Calculated properties

orthorhombic MgAs$_{2}$ (Cmce, No. 64) was studied in SevenNet-l3i5 (machine-learned potential), where its V/N equals 22.3 Å3/atom.